[hybrid DFT (HSE06)] TiMo₂AlC₂ MAX phase, Pb replacing Mo (Pb(Mo)), 1 of 16 replaced: DOS near EF (about ±0.4 eV) = 0.354 states/eV per atom
[DFT (r2SCAN)] MnRhBi₃ [C2/m, #12]: a = 8.964 Å, b-axis length = 13.97 Å, c = 4.126 Å
[OFR2] SnPtO₄ [C2/m, #12], two-dimensional structure, 3L: computed minimum direct band gap = 2.187 eV
[DFT (r2SCAN)] RuSi₄P₄ [P1, #1], As replacing P (As(P)) (site 4 of 4), 1 of 24 replaced: a = 4.959 Å, b-axis length = 5.664 Å, c = 6.190 Å, mean dopant–neighbour distance over the 4 closest atoms = 2.364 Å, per-atom volume change ΔV/V0 = 0.523 %
[HSE12s+SOC] Cu2HgSiS3Se [Cm], (010) surface, 15.5 Å film: computed minimum direct band gap = 1.985 eV
[revTPSS] BiSb₃S₃Te₃ [Pm, #6], two-dimensional structure, 2L (remark: doubtful): ionization energy = 4.9 eV
[DFT-PBEsol] Cu2CdGeSTe3 [Cm] (remark: without LO-TO splitting): ω_max(Γ) = 310 cm⁻¹
[r2SCAN+SOC] Ta₃WRu₂ [P4/mmm, #123] (remark: doubtful: it includes the strain energy of another functional's geometry): ΔEf = -0.3 eV atom⁻¹
[DFT (r2SCAN)] Ag₄SbAs₃Se₄ [Pm, #6]: ΔEf = -0.1 eV atom⁻¹
[DFT (r2SCAN)] SnGe [Pmma]: average volume per atom = 29 A^3/atom
[DFT (r2SCAN)] CaAgAsO₄ [I4̄, #82]: harmonic average of the effective mass of holes over crystal directions = 4.787 m0
[DFT-PBEsol] BaZnGa₂Al [I4̄m2, #119], neutral Ba vacancy (V(Ba)), supercell size: 25 atoms, reference: pure elements: formation enthalpy = 3.4 eV